DFT results

Within r2SCAN with HSE06 band edges, Cl(i) in ferroelectric orthorhombic O2Zr (Δμi = 0 for all elements, relative to the elemental phases) (remark: a lower state may be missing; the guest may have taken a host atom's site; not checked against measurements) is found to have a formation energy with Fermi level in mid gap of 3.56 eV and a most stable charge with Fermi level in mid gap of -1 e. the first transition state in the aqueous cleavage of the B-O bond of B(OH)2-OSi(OH)3 (a cluster model of borosilicate glass) by two HF (3 further explicit waters, etchant at 1 mol/L, its parts already together, associative path; at this point: B-F forms and H transfer) was studied in ωB97M-V/SMD//B3LYP-D4, where its B-O Wiberg bond order (bond to the leaving group) equals 0.88, its intrinsic atomic orbital charge on the central B equals 0.94 e, its intrinsic atomic orbital charge on the leaving O equals -0.88 e and its B-F Wiberg bond order (forming bond) equals 0.30. Within transition-state theory on ωB97M(2)//PBE0-D3(BJ) with Lindemann falloff, the gas-phase reaction AlH2(CH3O) → AlH3 + HCHO (remark: the same calculation in ωB97M-V missed its lab check on main-group rates; the saddle lies below the separated products) is found to have a log10 of the rate constant in s⁻¹ (300 °C, in 100 Pa of N2) of -4.5. A Cl atom (bonded to Al; accepting an H bond from O) of intact adsorbed AlMe2Cl on amorphous HfO2 surface with OH at an areal density of 6.7 nm⁻² (adsorbed at an areal density of 0.84/nm²) was studied in r2SCAN ΔSCF on r2SCAN+rVV10 geometries (remark: its lab check passed, but had no case like this; one small patch, and a learned potential made the glass), where its core-level Cl 2p3/2 binding energy (from the vacuum level of the adsorbate-free surface, calibrated to one measured line) equals 203.16 eV. Within r2SCAN ΔSCF on r2SCAN+rVV10 geometries, a Hf atom (in Cl3HHfLaO2; bonded to O and 3 Cl, and to O of the surface) of the adsorbed product of the step La-O-H* + HfCl4 → La-O-HfCl3* + HCl (earlier: LaCp3 binds at O-H and loses Cp as CpH, then H2O replaces the grafted group's Cp with OH, releasing CpH (twice)) on α-cristobalite SiO2(101) with 4.9 Q³ silanols/nm² (adsorbed at an areal density of 0.61/nm²) (remark: not checked against measurements; the product may have lower forms; less sure, as electrons probably drifted into a level that the hole pulls down; less sure for a transition metal in a compound) is found to have a core-level Hf 4f7/2 binding-energy shift (relative to Hf bonded to 4 Cl in gaseous HfCl4) of -1.82 eV and a final-state (screening) part of the Hf 4f7/2 shift (relative to Hf bonded to 4 Cl in gaseous HfCl4) of -0.59 eV. the bcc Mo(110)/N-terminated NaCl-type TiN(111) (7 atomic layers)/bcc Mo(110) stack (bottom-up, matched 10:9:10 in-plane cells, ≤ 0.9% lattice strain, aligned close-packed directions) was studied in LAK + Landauer transport (remark: the same calculation in r2SCAN missed its lab check on sharp joins of pure metals; an idealized interface), where its specific resistance equals 2.46 fΩ m², its mean electron reflection probability equals 73.1 % and its Landauer conductance per area equals 0.2969 ×10¹⁵ S/m². Within scalar-relativistic CCSD(T), an isolated system of one neutral sodium atom and one neutral arsenic atom (lowest electronic state found, classical scattering, repulsive part of the potential, vs. center-of-mass energy) (remark: not checked against measurements) is found to have a momentum-transfer cross section (at 100 eV) of 2.90 Å², a momentum-transfer cross section (at 300 eV) of 1.72 Å², a momentum-transfer cross section (at 1000 eV) of 0.838 Å² and a momentum-transfer cross section (at 3000 eV) of 0.381 Å². The reaction Hf(NMe2)4 → C8H23HfN4* + H* (by C-H scission; Hf(NMe2)4 = tetrakis(dimethylamido)hafnium) at a full inhibitor layer of butylphosphonic acid (bound by BuPO3H2 → PC4H10O3* + ½ H2; 5.4 per nm²) on clean Cu(111) (in-plane cell area 1.48 nm², pressure of the gas 10 Pa) was studied in transition-state theory on optB88-vdW//r2SCAN+rVV10 (remark: not checked against measurements; a surface atom is drawn up, over an unknown barrier; from a constrained structure, not a true saddle; with estimated vibrations), where its log10 of the rate constant of the reaction from the adsorbed state in s⁻¹ (250 °C) equals -22.8. Within HISS, a near-interface arsenic vacancy at the Al2O3/In0.5Ga0.5As(001) interface with cation termination (in In0.5Ga0.5As, 7.9 Å from Al2O3/In0.5Ga0.5As interface 2, lower cation-terminated In0.5Ga0.5As(001) face, site coordinated by 2 Ga and 2 In) (remark: one site in one model; a metastable level in HSE06; the same calculation in HSE06 missed its lab check) is found to have a transition level above valence band of In0.5Ga0.5As (+3/+2) of 0.13 eV. Within PBE0-D3(BJ), the gas-phase reaction SnBr4 + H2O → SnBr3(OH) + HBr is found to have a magnitude of the transition state's imaginary frequency of 475 cm-1, a O-H distance in the transition state (breaking bond) of 1.310 Å, a Sn-Br distance in the transition state (breaking bond) of 3.240 Å, a Br-H distance in the transition state (forming bond) of 1.601 Å and a Sn-O distance in the transition state (forming bond) of 2.024 Å. threefold-coordinated Si atom bonded to two Si and one O, close to the SiO2/Si(001) interface (1.2 Å into the Si from interface 1, total charge 0, reaction: Si• + H2O → Si-OH + H) was studied in HSE06 (remark: one path at one site in one model; the released atom ends up bonded, not free; an end point may not be fully relaxed; the path dips below its start; not checked against measurements), where its reaction energy (final less initial state) equals -0.65 eV. Within rev-vdW-DF2, the reaction cyclo[CH2CH2CH2CH2CH]* → cyclo[CH2CH2CH2CHCH]* + H* on Si-terminated TiSi(210) (axes b < c < a) is found to have a C-H distance in the transition state (breaking bond) of 1.58 Å, a magnitude of the transition state's imaginary frequency (rigid slab) of 817 cm-1, a net Bader charge on the adsorbate in the transition state of -0.47 e and a zero-point correction to the forward barrier of -0.16 eV.